First-principles data

Crystal, System, Functional, Remark, ⁷¹Ga quadrupolar coupling constant C_Q [MHz]
a-InGaO (In:Ga = 3:1), "Ga atom (bonded to 4 O at 1.79 to 1.89 Å), defect-free, quenched sample 3", HSE06 on r2SCAN geometries, such values missed their lab check; a learned potential made the glass, 20.2